Computed values

bare TiN(100), H2 adsorbed on a full inhibitor layer of butyltrihydroxysilane (bound by Si(nBu)(OH)3 → SiC4H11O3* + ½ H2; 5.6 per nm²), 1.78 nm² cell | rev-vdW-DF2//r2SCAN+rVV10 (remark: r2SCAN+rVV10 missed its lab check on layers' densities and losses) | molecular adsorption energy (negative if bound): -0.05 eV
amorphous HfO2 with 6.7 OH per nm², diethylzinc adsorbed on a full inhibitor layer of aniline (bound by aniline + OH* → C6H6N* + H2O; 4.2 per nm²), 1.19 nm² cell | rev-vdW-DF2//r2SCAN+rVV10 (remark: not checked against measurements; one patch of a glass that a learned potential made) | molecular adsorption energy (negative if bound): -0.46 eV